DFT results

amorphous InGaZnO4 (cooled at 3 K/ps), Ga atom (bonded to 4 O; 3.58 Å from the defect) at an O vacancy (charge +2; the missing O was bonded to 3 In; nearest metals In at 2.3 Å, In at 2.6 Å, In at 2.7 Å, Ga at 2.8 Å and Ga at 3.1 Å) by r2SCAN (remark: such values missed their lab check; a learned potential made the glass) -> ⁷¹Ga QCC (C_Q) -13.8 MHz, η (EFG) 0.54
amorphous InGaZnO_x (In/Ga/Zn molar ratio 1/4/1), Ga atom (bonded to 4 O at 1.80 to 1.86 Å), pristine structure from quench run 1 by LAK on r²SCAN geometries (remark: such values missed their lab check; a learned potential made the glass) -> ⁷¹Ga QCC (C_Q) 11.5 MHz
amorphous InGaZnO_x (In/Ga/Zn molar ratio 4/1/1), Ga atom (bonded to 5 O at 1.87 to 2.00 Å), pristine structure from quench run 3 by LAK on r²SCAN geometries (remark: such values missed their lab check; a learned potential made the glass) -> ⁷¹Ga QCC (C_Q) 14.5 MHz
amorphous InGaZnO_x (In/Ga/Zn molar ratio 1/2/1), Ga atom (bonded to 4 O at 1.81 to 1.87 Å), pristine structure from quench run 3 by HSE06 on r²SCAN geometries (remark: such values missed their lab check; a learned potential made the glass) -> ⁷¹Ga QCC (C_Q) 21.0 MHz